Calculated properties

[r2SCAN+rVV10//rev-vdW-DF2] surface reaction HCl(ads) → Cl(ads) + H(ads) on Rh(100) (remark: the same calculation in rev-vdW-DF2 missed its lab check; no saddle, as the path falls straight to the products; a reactant or product has no intact minimum): peak energy of the proposed reaction pathway with respect to the gaseous reactant = -0.37 eV